Computed values

trigonal ordered MoS0.25Se1.75 (space group P3m1, no. 156), (0001) biaxial strain, ε = -1%; rev-vdW-DF2; harmonic average of the effective mass of holes over crystal directions 1.382 m₀; strain energy 2.977 meV/atom; direction-averaged in-plane stress σ_ip (positive for tension) -2.275 GPa
orthorhombic PdAuGe2 (space group Pmn21, no. 31); PET-OMat-S (machine-learned potential); bulk modulus B 98 GPa
trigonal ordered Ga0.5Al0.5Sb (space group P3m1, no. 156); r²SCAN; V/N 29.1 A^3/atom
trigonal ordered Ge0.25Si0.75 (space group P3m1, no. 156), (10-10) biaxial strain, ε = +2%; Tersoff (force field); V/N 21.2 A^3/atom
rhombohedral Li3Ni3AgO8 (space group R-3m, no. 166); LDA (VWN); net spin moment 0.18 μB per atom
hexagonal Mg7Li (space group P-6m2, no. 187), (0001) biaxial strain, ε = -0.5%; MEAM (force field); V/N 22.6 A^3/atom
orthorhombic ordered Hf0.25Zr0.75N (space group Cmmm, no. 65), (010) biaxial strain, ε = +0.8%; GGA-PBE; DOS near E_F (about ±0.2 eV) 0.346 states/eV per atom; strain energy 2.781 meV/atom; direction-averaged in-plane stress σ_ip (positive for tension) 4.642 GPa
orthorhombic Cs3Cl2Br (space group Immm, no. 71); vdW-DF-cx; E_f -2.31 eV atom⁻¹
orthorhombic Fe2PtPd3Ni2 (space group Amm2, no. 38), ε_[010] = +2.4%, uniaxial; PET-OMat-S (machine-learned potential); strain energy 3.311 meV/atom; stress along the uniaxial loading direction (positive for tension) 3.380 GPa
W3MoS2Se6 (space group Pm), +1.5% uniaxial strain along [010]; HSE06@PBE; calculated minimum vertical band gap 1.623 eV
cubic magnesium metatitanate (space group Pm-3m, no. 221); GGA-PBEsol (remark: doubtful); harmonic average of the effective mass of holes over crystal directions 1.383 m₀
Al2AsSb (space group R3m), +0.75% biaxial strain in the (0001) plane; PBE+D3(BJ); strain energy 1.060 meV/atom; direction-averaged in-plane stress σ_ip (positive for tension) 0.973 GPa